First-principles data

Si(001)-(2×1):H surface (termination intact outside the sites involved), band of the antisymmetric C-H stretch of CH3 bonded to Ge (2 modes per cell) at the reacting site after the step SiH3CH3(g) → SiH3* + CH3* (at the two atoms of one dimer (bare Ge and bare Ge)), 2.4 nm² cell
functional: PBEsol
remark: not checked against measurements; the product may have lower forms; rough, from few k-points
in-plane IR intensity per cell (x + y): 1.4 km/mol